Calculated properties

When a 2D slab of ZrSSe is calculated with PBE, the electron effective mass m* is 0.44 mₑ.